DFT results

We ran r²SCAN+rVV10 on a (1 0 4)-oriented LaDyO₂Cl₂ surface (P4/nmm) and found that its surface energy is 0.87 J/m².
We ran r²SCAN+rVV10 on a (0001)-oriented LiTlBa₂Mg₄Cr₂O₈(PO₄)₄ surface (R3) and found that its E_vac − E_VBM (semilocal DFT) is 9.20 eV and its EA (semi-local DFT) is 6.31 eV.